First-principles data

- Na2TaNbO6 (sodium tantalum niobium oxide) (#83): rSCAN (remark: doubtful: it includes the strain energy of another functional's geometry) mixing energy relative to NaNbO3 and NaTaO3 in the P4/mbm structure 0.289 meV/atom
- YSc3InN5 (yttrium scandium indium nitride) (#44), (010) face, 6.9 Å thick layer: DFT-PBEsol electron affinity (EA) 3.14 eV
- Janus PtSSe (#156), two-dimensional structure, 5-layer: PBE+D3(BJ) (remark: doubtful) DOS within ~0.2 eV of EF 0.172 states/eV per atom
- ordered AlAs0.5Sb0.5 (#156): DFT-PBE volume 26.7 Å³/atom
- CeNi2SiGe (100) (#107), 6.1 Å thick layer: DFT (r2SCAN) (remark: doubtful: it includes the strain energy of another functional's geometry) surface energy γ 1.72 J/m^2
- HfZrS2Se2 (#164), Cl atom occupying a Se lattice site, 1 of 8 replaced: r2SCAN+D3(BJ) lattice parameter a 3.683 angstrom, lattice constant c 12.05 angstrom, average bond length at the dopant site (3 nearest neighbors) 2.649 angstrom, volume change per atom -1.154 %
- NbWMo2S8 (niobium tungsten molybdenum sulfide) (#25), neutral vacant S site (next to 2 Mo and 1 Nb), vs. pure elements, 24 atoms/cell: PBE+D3(BJ) defect formation enthalpy ΔHf 3.10 eV
- ordered TiGe0.5Si1.5 (100) (#5), 6.3 Å thick layer: DFT-PBEsol mean NN distance 2.538 angstrom, film thickness (nucleus to nucleus) 4.427 angstrom, separation of the closest pair of atoms 2.504 angstrom
- B2 LiPd, Pt atom occupying a Pd lattice site, 1 of 16 replaced: SevenNet-l3i5 (machine-learned potential) substitution energy -0.06 eV
- IrPt3 (P4/mmm), (110) surface, 7.9 Å film: optB88-vdW work function 5.89 eV
- CoNiSi2 (P21), (001) surface, 4.5 Å film: DFT-PBE work function 4.73 eV
- 2H-CuAlO2 (11-20), 4.3 Å thick layer: optB88-vdW electron affinity (EA) 3.62 eV